{"formula": "Ti₃Sn₁₂S₁₅P₂Se₁₃", "sg": "Cm", "case": "far pair", "xc": "r²SCAN+D3(BJ)-ATM", "remark": "doubtful: the moment doesn't fit the electron count, so bands are partly filled on this k-mesh", "net magnetic moment of the simulation cell (spin only) [μB]": 0.750, "maximum local spin moment [μB]": 0.124}
{"formula": "Rb₂NaScBr₆", "sg": "I4/m", "case": "neutral interstitial hydrogen, 30-atom cell", "xc": "r²SCAN", "net magnetic moment of the simulation cell (spin only) [μB]": 1}